Compound	Space group	System	Method	Result
Ti6CN5	#12	-	PBE	a-axis lattice constant 9.537 Å; length of lattice vector b 4.258 Å; cell length c 6.034 Å; density 5.276 g/cm3; nearest-neighbor distance averaged over all atoms 2.119 Å; angle between the a and c axes of the conventional cell 108.4 °
(11-20)-oriented In2NAs surface	#156	film thickness 3.9 Å	MACE-MPA-0 (machine-learned potential)	surface energy per unit area 0.27 J m⁻²